Calculated properties

zavaritskite (bismuth oxyfluoride) (P4/nmm) / vdW-DF-cx / crystal density: 9.34 g/cm^3 / energy above the lowest-energy combination of other phases: -34 meV per atom [measured: density 9.1 g/cm³ (E0_1 type)]
monoclinic tritin tetroxide (C2/m) / r2SCAN / high-frequency dielectric constant ε∞: 6.02